Computed values

Within RPBE on rescaled r2SCAN geometries, a free-standing (111) nanofilm (thickness 0.64 nm) of triniobium aluminide [#223] (9 atomic layers, both faces Al-terminated, 300 K, current along [1-21]) (remark: not checked against measurements) is found to have a ballistic conductance per unit width of 3.40 G₀/nm, an area-normalized ballistic conductance of 0.409 ×10¹⁵ S/m², a ballistic G/A as a fraction of the bulk value of 0.409 and a conductivity ratio σ/σ_bulk assuming equal, constant relaxation times of 0.336.

Within PBEsol on rescaled r2SCAN geometries, a free-standing (010) nanofilm (thickness 0.62 nm) of titanium disilicide [#70] (with a the shortest axis and c the longest, 9 atomic layers, both faces Si-terminated and cut 0.72 Å above the next Ti layer, with 4.9 H atoms/nm² adsorbed in an ordered layer on the top face, 300 K, current along [10-1]) (remark: not checked against measurements) is found to have a ballistic conductance per unit width for a Fermi level shift of -0.2 eV of 3.26 G₀/nm, a ballistic conductance per unit width for a Fermi level shift of -0.1 eV of 2.82 G₀/nm, a ballistic conductance per unit width for a Fermi level shift of +0.1 eV of 2.89 G₀/nm and a ballistic conductance per unit width for a Fermi level shift of +0.2 eV of 4.03 G₀/nm.

Within PBEsol on rescaled r2SCAN geometries, a free-standing 3.06 nm thick (11-20) film of WC [P-6m2] (21 atomic layers, 300 K, current along [0001]) (remark: not checked against measurements; functionals differ widely on its moments) is found to have a ballistic conductance per unit width for a Fermi level shift of -0.2 eV of 12.3 G₀/nm, a ballistic conductance per unit width for a Fermi level shift of -0.1 eV of 11.9 G₀/nm, a ballistic conductance per unit width for a Fermi level shift of +0.1 eV of 14.3 G₀/nm and a ballistic conductance per unit width for a Fermi level shift of +0.2 eV of 13.6 G₀/nm.

A free-standing (110) nanofilm (thickness 1.91 nm) of ScAl [#221] (8 atomic layers, 300 K, current along [1-10]) was studied in RPBE on rescaled r2SCAN geometries (remark: not checked against measurements), where its ballistic conductance per unit width equals 9.64 G₀/nm, its area-normalized ballistic conductance equals 0.387 ×10¹⁵ S/m², its ballistic G/A as a fraction of the bulk value equals 0.998 and its conductivity ratio σ/σ_bulk assuming equal, constant relaxation times equals 0.728.

Within RPBE on rescaled r2SCAN geometries, a free-standing (100) nanofilm (thickness 0.89 nm) of tantalum monocarbide [#225] (4 atomic layers, 300 K, current along [011]) (remark: not checked against measurements) is found to have a ballistic conductance per unit width for a Fermi level shift of -0.2 eV of 11.0 G₀/nm, a ballistic conductance per unit width for a Fermi level shift of -0.1 eV of 11.3 G₀/nm, a ballistic conductance per unit width for a Fermi level shift of +0.1 eV of 11.8 G₀/nm and a ballistic conductance per unit width for a Fermi level shift of +0.2 eV of 12.0 G₀/nm.

Within PBEsol + non-self-consistent spin-orbit coupling on rescaled r2SCAN geometries, a free-standing 1.2 nm thick (10-10) film of Al3Ir [P63/mmc] (10 atomic layers, both faces Al-terminated, 300 K, current along [0001]) (remark: not checked against measurements; partly reconstructed from the ideal cut) is found to have a ballistic conductance per unit width for a Fermi level shift of -0.2 eV of 2.72 G₀/nm, a ballistic conductance per unit width for a Fermi level shift of -0.1 eV of 2.40 G₀/nm, a ballistic conductance per unit width for a Fermi level shift of +0.1 eV of 3.10 G₀/nm and a ballistic conductance per unit width for a Fermi level shift of +0.2 eV of 3.32 G₀/nm.

A free-standing (101) nanofilm (thickness 1.12 nm) of dimolybdenum nitride [#141] (18 atomic layers, both faces Mo-terminated and cut 0.94 Å above the next Mo/N layer, 300 K, current along [1-1-1]) was studied in RPBE on rescaled r2SCAN geometries (remark: not checked against measurements), where its ballistic conductance per unit width for a Fermi level shift of -0.2 eV equals 5.49 G₀/nm, its ballistic conductance per unit width for a Fermi level shift of -0.1 eV equals 4.95 G₀/nm, its ballistic conductance per unit width for a Fermi level shift of +0.1 eV equals 6.11 G₀/nm and its ballistic conductance per unit width for a Fermi level shift of +0.2 eV equals 7.47 G₀/nm.

A free-standing (10-10) nanofilm (thickness 0.84 nm) of molybdenum phosphide [#187] (6 atomic layers, unlike faces with the top one P-terminated, with 9.7 O atoms/nm² adsorbed in an ordered layer on the top face, 300 K, current along [1-210]) was studied in DFT-r2SCAN (remark: not checked against measurements), where its ballistic conductance per unit width for a Fermi level shift of -0.2 eV equals 5.31 G₀/nm, its ballistic conductance per unit width for a Fermi level shift of -0.1 eV equals 5.63 G₀/nm, its ballistic conductance per unit width for a Fermi level shift of +0.1 eV equals 5.63 G₀/nm and its ballistic conductance per unit width for a Fermi level shift of +0.2 eV equals 5.58 G₀/nm.